Simulation summary

* Ta₃NbO₈F₄ (space group No. 25): HSE06 formation energy referenced to the Imma phases of TaO₂F and NbO₂F -0.792 meV per atom
* Pb₂Cd₆Se₅Te₃ (space group No. 1), neutral cadmium antisite on the tellurium site (site 3 of 3), supercell size: 32 atoms, reference: pure elements: GAM (remark: doubtful: it includes the strain energy of another functional's geometry) ΔE_f 2.17 eV
* L10 TiAl: v2-sregTM DOS near E_F (about ±0.4 eV) 0.867 states/eV per atom
* MgTi₂C (space group No. 194), neutral titanium vacancy defect, simulation box of 32 atoms: PBEsol DOS near E_F (about ±0.4 eV) 0.774 states/eV per atom
* Ag2Cu3 (space group P42/m), neutral Cu vacancy (next to 4 Ag and 8 Cu), 30-atom cell, Ag-rich: r²SCAN+D3(BJ) ΔE_f 1.18 eV
* NaGa5S9 (space group P1), far pair: r²SCAN lattice constant a 6.544 angstrom, length of lattice vector b 6.553 angstrom, c-axis lattice parameter 18.22 angstrom, closest separation of the Na atom pair 6.157 angstrom
* Ti₂In (space group No. 139), manganese on the titanium site, 1 out of 18: HSE06 energy of substitution 1.89 eV
* BaV₃O₈ (space group No. 11), nitrogen on the oxygen site (site 3 of 6), 1 out of 32: PBEsol+DMFT largest persistent d-electron local moment in the paramagnet 0.915 μB, largest instantaneous d-shell magnetic moment 1.613 μB